Computed values

formula	space group	case	functional	remark	result
a 4-atom Mg cluster on TiN(111), with a full layer of O in the places of the next N	-	lowest form found, unreacted with the surface	RPBE	the same calculation in r2SCAN+rVV10 missed its lab check; an idealized termination	E_b/n relative to isolated adatoms (positive = attractive) -0.35 eV; E_detach (one atom to an isolated adatom) -0.76 eV; E_f/atom, referenced to the bulk metal -0.36 eV; E_bind per atom, free-atom reference (positive = stable) 1.69 eV; fragmentation energy into adsorbed clusters of 2 and 2 atoms -0.50 eV
transition state of the gas-phase insertion Pt(MeCp)(CH3)3 + SiF2 → Pt(SiF2CH3)(MeCp)(CH3)2	-	singlet pathway	ωB97X-D3(BJ)	-	imaginary frequency ν‡ (absolute value) 223 cm⁻¹; q_Hirshfeld (first reactant fragment) 0.15 e
HfZrO4	Pc	Mg on Hf's site next to Ta on Hf's site, polar orthorhombic phase, Hf and Zr in alternate (001) planes, charge -2, spin 1/2, about C1 symmetry, nucleus: Zr with 7 O at 2.04 to 2.27 Å, 3.41 Å from the atom with the most spin	HSE06	hardly checked against measurements for such a metal; the isotropic part is numerically unsure by about 3 MHz; the isotropic part lacks core polarization	A(⁹¹Zr) principal value (smallest in magnitude) -8.04 MHz; intermediate-magnitude principal value of the ⁹¹Zr hyperfine tensor -8.86 MHz; ⁹¹Zr principal hyperfine coupling constant of largest magnitude -10.1 MHz
H-covered Ge(001)-2×1	-	reaction SiH4(g) + H* → SiH3* + H2(g) (exchange with a surface group; the molecule's Si atom gives one of its own H atoms to the leaving group, and takes the surface's) at a surface Sn atom next to Ge, 2.56 nm² cell	transition-state theory on ωB97M-V//r2SCAN+rVV10 with a CCSD(T) cluster correction	not checked against measurements; a lower path may exist	log10 of the number of barrier crossings per second per free site from the gas at 1 Torr, 300 °C -15.2; log10 of the number of barrier crossings per second per free site from the gas at 1 Torr, 400 °C -12.1; log10 of the number of barrier crossings per second per free site from the gas at 1 Torr, 500 °C -9.8; base-10 logarithm of the rate constant (s⁻¹) at 300 °C, with the adsorbed state as the initial state -8.2; base-10 logarithm of the rate constant (s⁻¹) at 400 °C, with the adsorbed state as the initial state -4.9; base-10 logarithm of the rate constant (s⁻¹) at 500 °C, with the adsorbed state as the initial state -2.4
clean InP(110)	-	reaction Bi(CH3)3(g) → Bi(CH3)2* + CH3* (dissociative adsorption; Bi(CH3)2 goes to the P atom and CH3 to the In atom) at two bonded surface atoms (bare In and bare P), 1.47 nm² cell	transition-state theory on rev-vdW-DF2//r2SCAN+rVV10	r2SCAN+rVV10 missed its lab check on barriers	log10 of the number of barrier crossings per second per free site from the gas at 1 Torr and 400 °C -3.1; log10 of the number of barrier crossings per second per free site from the gas at 1 Torr and 550 °C -2.3; log10 of the number of barrier crossings per second per free site from the gas at 1 Torr and 700 °C -1.8; log_10 k(400 °C) for barrier crossing by the adsorbed reactant (k in s⁻¹) 3.0; log_10 k(550 °C) for barrier crossing by the adsorbed reactant (k in s⁻¹) 4.7; log_10 k(700 °C) for barrier crossing by the adsorbed reactant (k in s⁻¹) 5.9
the reaction SiH3CH3* → SiH2CH3* + H* on Si-terminated NbSi2(10-12) precovered with 7.8 CH3O per nm²	-	1.53 nm² cell	RPBE//rev-vdW-DF2	not checked against measurements; the surface itself rearranges; an adsorbed state may be short-lived	reaction energy E_rxn, non-interacting separate adsorbates 1.45 eV
VN(001)/P4mm-BaTiO3(001)/VN(001) capacitor under short-circuit boundary conditions	-	16-cation-plane film ending in TiO2 below and BaO above, B1 VN in-plane strained to match the film, abrupt monodomain model	RPBE on r2SCAN+rVV10 geometries	not checked against measurements	energy asymmetry between the polar states, E(P_up) − E(P_down) -0.36 J/m^2
WSi2	I4/mmm	F_i diffusion, fastest diffusion direction, in the (001) plane, p(HF) = p(H2) = 1 bar, assuming a dilute solution and no compound formation	r2SCAN+rVV10 + harmonic transition-state theory on rescaled r2SCAN geometries and vibrations	not checked against measurements	common logarithm of the permeability coefficient in atoms per metre per second at 100 °C -63.2; common logarithm of the permeability coefficient in atoms per metre per second at 400 °C -27.1; common logarithm of the permeability coefficient in atoms per metre per second at 800 °C -10.3